Simulation summary

Task: estimate the r2SCAN+rVV10 result for a free-standing (111) film of 8 cation layers cut from monoclinic (P21/c) ZrO2 (with 4 × (O replaced by 2 F) on each face per 49 Å² cell) (remark: not checked against measurements).
Answer: distance between cation planes 1 and 2, counting inward from the surface (average of top and bottom faces) 2.921 Å, distance between cation planes 2 and 3, counting inward from the surface (average of top and bottom faces) 2.842 Å, distance between cation planes 3 and 4, counting inward from the surface (average of top and bottom faces) 2.843 Å and distance between cation planes 4 and 5, counting inward from the surface (average of top and bottom faces) 2.842 Å

Q: What does r2SCAN+rVV10 give for a free-standing (101) film of 6 cation layers cut from polar orthorhombic (Pmn21) HfO2 (indexed on a 3.4 × 5.1 × 3.8 Å cell, bare, faces named by its polarization as cut) (remark: not checked against measurements; the film left that phase as it relaxed, and what it became depends on the search)?
A: The interlayer spacing between cation layers 1 and 2 (numbered from the positively polarized surface) is 2.644 Å, the interlayer spacing between cation layers 2 and 3 (numbered from the positively polarized surface) is 2.639 Å, the interlayer spacing between cation layers 3 and 4 (numbered from the positively polarized surface) is 2.634 Å, the interlayer spacing between cation layers 4 and 5 (numbered from the positively polarized surface) is 2.639 Å and the interlayer spacing between cation layers 5 and 6 (numbered from the positively polarized surface) is 2.644 Å.

Task: estimate the r2SCAN+rVV10 result for a free-standing (011) film of 8 cation layers cut from polar orthorhombic (Pca21) Hf0.5Zr0.5O2 (polar axis c, Hf and Zr in alternate planes, at +1.5% biaxial strain, with 1 × (OH⁻ added on the positive face and H⁺ added on the negative face) per 39 Å² cell) (remark: not checked against measurements).
Answer: interlayer spacing between cation layers 1 and 2 (numbered from the positively polarized surface) 1.354 Å, interlayer spacing between cation layers 2 and 3 (numbered from the positively polarized surface) 1.972 Å, interlayer spacing between cation layers 3 and 4 (numbered from the positively polarized surface) 1.702 Å, interlayer spacing between cation layers 4 and 5 (numbered from the positively polarized surface) 1.811 Å, interlayer spacing between cation layers 5 and 6 (numbered from the positively polarized surface) 1.719 Å and interlayer spacing between cation layers 6 and 7 (numbered from the positively polarized surface) 1.861 Å